At the PBEsol level, SrMg5P4 (P-3m1) shows a static permittivity of 18. According to PBEsol, Zn<sub>5</sub>MgO<sub>6</sub> (#164) (+1% [0001] uniaxial strain) (remark: doubtful) has a static permittivity of 24. At the r2SCAN level, Al<sub>2</sub>Si<sub>2</sub>O<sub>7</sub> (#12) shows a static permittivity of 12. At the r2SCAN+D3(BJ)-ATM level, CuKTe (#63) shows a static permittivity of 6. At the r2SCAN level, LuY<sub>2</sub>K<sub>3</sub>Te<sub>6</sub> (#12) shows a static permittivity of 12. According to PBEsol, ZnSr<sub>2</sub>BaSi<sub>2</sub>O<sub>8</sub> (#164) (biaxially strained by -0.75% in the (11-20) plane) has a static permittivity of 21. According to PBEsol, PbB<sub>2</sub>SnO<sub>6</sub> (#148) (+2% [0001] uniaxial strain) has a static permittivity of 16. At the r2SCAN+D3(BJ)-ATM level, NaK<sub>5</sub>O<sub>2</sub>Po (#123) (remark: doubtful) shows a static permittivity of 7.